Simulation summary

Within HSE06 on r²SCAN geometries, an O atom (bonded to 2 Ga and 1 Zn; 3.99 Å from the defect) at interstitial H (charge -1; as H on metal; nearest metals Ga at 1.5 Å, Zn at 2.1 Å, Ga at 2.7 Å, Zn at 2.9 Å and Ga at 3.1 Å) in amorphous Ga-Zn mixed oxide with a molar Ga-to-Zn ratio of 1:1 (remark: such values missed their lab check; a learned potential made the glass; usually not the lowest form at this charge) is found to have a ¹⁷O C_Q of 5.85 MHz. An O atom (bonded to 1 Ga and 2 Zn at 1.84 to 1.94 Å) (the higher in coupling of 2 such) in amorphous Ga-Zn mixed oxide with a molar Ga-to-Zn ratio of 1:2 (quenched, defect-free, sample ID 5) was studied in r²SCAN with semicore states (remark: such values missed their lab check; a learned potential made the glass), where its ¹⁷O C_Q equals 5.36 MHz. Within HSE06 on r²SCAN geometries, an O atom (bonded to 4 In; 3.46 Å from the defect) at an O vacancy (charge +2; the missing O was bonded to 3 In; nearest metals In at 2.3 Å, In at 2.5 Å, In at 2.8 Å, In at 3.2 Å and In at 3.2 Å) in amorphous In-Zn mixed oxide with a molar In-to-Zn ratio of 5:1 (remark: such values missed their lab check; a learned potential made the glass) is found to have a ¹⁷O C_Q of 1.51 MHz. Within r2SCAN, an O atom (bonded to 1 In and 3 Zn; to 4 Zn without the defect; 2.72 Å from the defect) at interstitial H (charge +1; as a hydroxyl; nearest metals Zn at 2.4 Å, Ga at 2.4 Å, In at 2.4 Å, Zn at 2.6 Å and In at 2.7 Å) in amorphous In-Ga-Zn oxide (In:Ga:Zn = 2:1:3) (remark: such values missed their lab check; a learned potential made the glass; includes a lasting rearrangement of the glass) is found to have a ¹⁷O C_Q of -2.88 MHz and an electric field gradient asymmetry parameter of 0.10. Within LAK on r²SCAN geometries, an O atom (bonded to 3 Ga at 1.83 to 1.89 Å) in amorphous Ga2O3 (a-Ga2O3) (quenched, defect-free, sample ID 8) (remark: such values missed their lab check; a learned potential made the glass) is found to have a ¹⁷O C_Q of 4.21 MHz. Within LAK on r²SCAN geometries, an O atom (bonded to 2 In and 2 Ga; to 1 In and 2 Ga without the defect; 2.42 Å from the defect) at interstitial H (charge -1; as H on metal; nearest metals Ga at 1.9 Å, Ga at 2.0 Å, In at 2.0 Å, Zn at 2.6 Å and In at 3.3 Å) in amorphous mixed oxide of indium, gallium and zinc in the atomic proportions 2:3:1 (remark: such values missed their lab check; a learned potential made the glass; usually not the lowest form at this charge) is found to have a ¹⁷O C_Q of 3.96 MHz. An O atom (bonded to 2 Ga and 1 Zn; 3.96 Å from the defect) at interstitial H (charge -1; as H on metal; nearest metals Zn at 1.6 Å, Ga at 1.8 Å, Ga at 2.7 Å, Ga at 2.8 Å and Ga at 2.8 Å) in amorphous Ga-Zn mixed oxide with a molar Ga-to-Zn ratio of 5:1 was studied in HSE06 on r²SCAN geometries (remark: such values missed their lab check; a learned potential made the glass; usually not the lowest form at this charge), where its ¹⁷O C_Q equals 4.81 MHz. Within LAK on r²SCAN geometries, an O atom (neighbours Zn at 1.92 Å (which has 4 O), In at 2.04 Å (5 O), In at 2.13 Å (6 O); 3.05 Å from the defect) at an O vacancy holding one H (charge -1; as H on metal; the missing O was bonded to 3 In and 1 Zn; nearest metals In at 1.8 Å, In at 2.3 Å, Zn at 2.7 Å, In at 3.7 Å and In at 3.8 Å) in amorphous In-Zn mixed oxide with a molar In-to-Zn ratio of 2:1 (remark: such values missed their lab check; a learned potential made the glass; it may ionize in a larger cell; metals trap two of the electrons, and in HSE06 such forms are almost never as stable as charge +1) is found to have a ¹⁷O C_Q of 3.26 MHz and an electric field gradient asymmetry parameter of 0.60. An O atom (bonded to 1 In and 2 Ga; 2.90 Å from the defect) at an O vacancy holding one H (charge +1; as H on metal; the missing O was bonded to 1 In and 2 Ga; nearest metals Ga at 1.8 Å, In at 2.3 Å, Ga at 3.0 Å, Ga at 3.6 Å and Ga at 3.7 Å) in amorphous In-Ga mixed oxide with a molar In-to-Ga ratio of 1:5 was studied in HSE06 on r²SCAN geometries (remark: such values missed their lab check; a learned potential made the glass; includes a lasting rearrangement of the glass; the sign means little, as η is near 1), where its ¹⁷O C_Q equals -4.94 MHz. Within HSE06 on r²SCAN geometries, an O atom (bonded to 1 Ga and 2 Zn; 3.78 Å from the defect) at interstitial H (charge -1; as a hydroxyl; nearest metals Ga at 2.4 Å, Zn at 2.4 Å, Zn at 2.5 Å, Ga at 3.0 Å and Ga at 3.4 Å) in amorphous Ga-Zn oxide (Ga:Zn = 2:1) (remark: such values missed their lab check; a learned potential made the glass; metals trap two of the electrons; includes a lasting rearrangement of the glass) is found to have a ¹⁷O C_Q of 4.65 MHz. Within LAK on r²SCAN geometries, an O atom (bonded to 2 In and 1 Zn; 3.60 Å from the defect) at interstitial H (charge -1; as H on metal; nearest metals Zn at 1.6 Å, In at 1.9 Å, Ga at 2.8 Å, In at 2.9 Å and Ga at 3.0 Å) in amorphous In-Ga-Zn oxide (In:Ga:Zn = 4:1:1) (remark: such values missed their lab check; a learned potential made the glass; usually not the lowest form at this charge; includes a lasting rearrangement of the glass) is found to have a ¹⁷O C_Q of 5.25 MHz. Within r²SCAN with semicore states, an O atom (bonded to 3 In and 1 Ga at 1.90 to 2.26 Å) in amorphous In-Ga mixed oxide with a molar In-to-Ga ratio of 3:1 (quenched, defect-free, sample ID 8) (remark: such values missed their lab check; a learned potential made the glass) is found to have a ¹⁷O C_Q of 2.93 MHz. Within HSE06 on r²SCAN geometries, an O atom (bonded to 2 Ga and 1 Zn; 3.62 Å from the defect) at an O vacancy with one H 3.5 Å away (charge -1; as H on metal; the missing O was bonded to 1 In and 3 Zn; the metals nearest to the vacant site are In at 1.6 Å, In at 1.8 Å, Zn at 2.0 Å, Zn at 3.6 Å and In at 3.9 Å) in amorphous InGaZnO4 (cooled at 270 K/ps) (remark: such values missed their lab check; a learned potential made the glass; metals trap two of the electrons, and in HSE06 such forms are almost never as stable as charge +1; includes a lasting rearrangement of the glass) is found to have a ¹⁷O C_Q of 3.81 MHz. An O atom (bonded to 3 In and 1 Ga; 3.64 Å from the defect) at an O vacancy (charge +2; the missing O was bonded to 4 In; nearest metals In at 2.2 Å, In at 2.3 Å, In at 2.3 Å, In at 2.5 Å and In at 3.6 Å) in amorphous In-Ga mixed oxide with a molar In-to-Ga ratio of 2:1 was studied in LAK on r²SCAN geometries (remark: such values missed their lab check; a learned potential made the glass), where its ¹⁷O C_Q equals 1.80 MHz. Within HSE06 on r²SCAN geometries, an O atom (bonded to 2 In and 1 Ga; 2.92 Å from the defect) at an O vacancy (charge +2; the missing O was bonded to 2 In and 1 Ga; nearest metals In at 2.2 Å, In at 2.3 Å, Ga at 2.8 Å, Ga at 3.3 Å and Ga at 3.5 Å) in amorphous In-Ga oxide (In:Ga = 1:2) (remark: such values missed their lab check; a learned potential made the glass; includes a lasting rearrangement of the glass) is found to have a ¹⁷O C_Q of 6.31 MHz. Within HSE06 on r²SCAN geometries, an O atom (bonded to 1 In, 1 Ga and 2 Zn; 3.35 Å from the defect) at an O vacancy with one H 2.4 Å away (charge -1; as H on metal; the missing O was bonded to 2 In, 1 Ga and 1 Zn; the metals nearest to the vacant site are In at 1.7 Å, Ga at 1.9 Å, Zn at 2.3 Å, In at 2.6 Å and Zn at 3.4 Å) in amorphous In-Ga-Zn oxide (In:Ga:Zn = 1:3:6) (remark: such values missed their lab check; a learned potential made the glass; it may ionize in a larger cell; metals trap two of the electrons, and in HSE06 such forms are almost never as stable as charge +1; the sign means little, as η is near 1) is found to have a ¹⁷O C_Q of -1.96 MHz. An O atom (bonded to 4 Zn; 3.20 Å from the defect) at an O vacancy holding two H (charge +2; as one H on metal and a hydroxyl; the missing O was bonded to 4 Zn; nearest metals Zn at 1.9 Å, Zn at 1.9 Å, Zn at 2.3 Å, Zn at 2.9 Å and Zn at 3.1 Å) in amorphous Ga-Zn mixed oxide with a molar Ga-to-Zn ratio of 1:5 was studied in HSE06 on r²SCAN geometries (remark: such values missed their lab check; a learned potential made the glass), where its ¹⁷O C_Q equals 2.07 MHz. Within HSE06 on r²SCAN geometries, an O atom (bonded to 2 In and 2 Zn; 3.79 Å from the defect) at an O vacancy holding one H (charge -1; as H on metal; the missing O was bonded to 3 In; nearest metals In at 2.1 Å, In at 2.2 Å, In at 2.3 Å, Zn at 3.1 Å and Zn at 3.2 Å) in amorphous In-Zn mixed oxide with a molar In-to-Zn ratio of 1:1 (remark: such values missed their lab check; a learned potential made the glass; it may ionize in a larger cell; metals trap two of the electrons, and in HSE06 such forms are almost never as stable as charge +1) is found to have a ¹⁷O C_Q of -1.74 MHz. Within r2SCAN, an O atom (bonded to 3 In and 1 Ga; 3.80 Å from the defect) at an O vacancy (charge 0; the missing O was bonded to 3 In; nearest metals In at 1.9 Å, In at 1.9 Å, In at 2.5 Å, In at 3.0 Å and Ga at 3.4 Å) in amorphous mixed oxide of indium, gallium and zinc in the atomic proportions 3:2:1 (remark: such values missed their lab check; a learned potential made the glass) is found to have a ¹⁷O C_Q of -1.89 MHz and an electric field gradient asymmetry parameter of 0.88. An O atom (neighbours Ga at 1.89 Å (which has 4 O), In at 2.09 Å (6 O), In at 2.25 Å (6 O); 2.84 Å from the defect) at an O vacancy holding one H (charge -1; as H on metal; the missing O was bonded to 3 In and 1 Zn; nearest metals In at 1.8 Å, In at 2.2 Å, Zn at 2.2 Å, In at 2.3 Å and Zn at 3.7 Å) in amorphous In-Ga-Zn oxide (In:Ga:Zn = 2:1:2) was studied in HSE06 on r²SCAN geometries (remark: such values missed their lab check; a learned potential made the glass; it may ionize in a larger cell; metals trap two of the electrons, and in HSE06 such forms are almost never as stable as charge +1), where its ¹⁷O C_Q equals 4.76 MHz and its electric field gradient asymmetry parameter equals 0.15. An O atom (bonded to 3 In at 2.04 to 2.23 Å) in amorphous mixed oxide of indium, gallium and zinc in the atomic proportions 3:1:1 (quenched, defect-free, sample ID 6) was studied in r²SCAN with semicore states (remark: such values missed their lab check; a learned potential made the glass), where its ¹⁷O C_Q equals 6.24 MHz. Within r2SCAN, an O atom (bonded to 1 In and 3 Zn; 2.69 Å from the defect) at an O vacancy (charge +2; the missing O was bonded to 1 In and 3 Zn; nearest metals Zn at 2.4 Å, Zn at 2.5 Å, Zn at 2.7 Å, Zn at 3.1 Å and In at 3.1 Å) in amorphous In-Zn mixed oxide with a molar In-to-Zn ratio of 1:5 (remark: such values missed their lab check; a learned potential made the glass; includes a lasting rearrangement of the glass) is found to have a ¹⁷O C_Q of -2.10 MHz and an electric field gradient asymmetry parameter of 0.39. Within HSE06 on r²SCAN geometries, an O atom (bonded to 1 In and 3 Zn; 2.17 Å from the defect) at an O vacancy holding one H (charge +1; as H on metal; the missing O was bonded to 1 In and 3 Zn; nearest metals In at 1.8 Å, Zn at 2.1 Å, Zn at 2.2 Å, Zn at 2.2 Å and In at 3.3 Å) in amorphous In-Zn oxide (In:Zn = 1:3) (remark: such values missed their lab check; a learned potential made the glass) is found to have a ¹⁷O C_Q of -2.02 MHz. An O atom (bonded to 1 Ga and 2 Zn; 3.04 Å from the defect) at an O vacancy holding one H (charge +1; as H on metal; the missing O was bonded to 1 In and 2 Ga; nearest metals Ga at 1.7 Å, In at 2.7 Å, Ga at 2.9 Å, Ga at 3.0 Å and Zn at 3.1 Å) in amorphous mixed oxide of indium, gallium and zinc in the atomic proportions 1:2:1 was studied in r2SCAN (remark: such values missed their lab check; a learned potential made the glass), where its ¹⁷O C_Q equals 5.08 MHz and its electric field gradient asymmetry parameter equals 0.58.